When the orthorhombic perovskite calcium zirconium trioxide (100) surface is calculated with r2SCAN+U, the ionization potential is 6.1 eV.
We ran r2SCAN+rVV10 on the K₂CuNbSe₄ (001) surface in Fddd, orthorhombic and found that its ionization potential is 4.7 eV.
When the (130) surface of Ba2CdP2 in Cmc21 is calculated with r2SCAN meta-GGA, the ionization potential is 3.2 eV.
We ran r2SCAN+rVV10 on the (011) surface of La2Sn2O7 in P21/m and found that its ionization potential is 6.0 eV.
When the Mn₂Ti₃O₈ (110) surface in P4₃32, cubic is calculated with r2SCAN meta-GGA, the ionization potential is 6.1 eV.
We ran r2SCAN meta-GGA on the LiCu₇Ga₈O₁₆ (120) surface in C2/m, monoclinic and found that its ionization potential is 4.9 eV.
When the CaSb₂S₂F₄ (116) surface in I4/mmm, tetragonal is calculated with r2SCAN meta-GGA, the ionization potential is 5.0 eV.
We ran r2SCAN meta-GGA on the NaSrSb (210) surface in Pnma, orthorhombic and found that its ionization potential is 4.0 eV.
We ran r2SCAN meta-GGA on the melilite-type Y₂Be₂SiO₇ (100) surface and found that its ionization potential is 6.0 eV.
When a (100)-oriented surface of ZrSe₃ (zirconium triselenide) in P2₁/m, monoclinic is calculated with r2SCAN+D4, the ionization potential is 5.2 eV.
When the HoGaO₃ (100) surface in Pnma, orthorhombic is calculated with r2SCAN meta-GGA (remark: 4f levels left out), the ionization potential is 6.5 eV.
When the B1 barium monotelluride (100) surface is calculated with r2SCAN+rVV10, the ionization potential is 4.5 eV. Experimentally, BaTe (cubic, Fm-3m) has an ionisation energy of 4.8 eV (298 K, photoelectric threshold).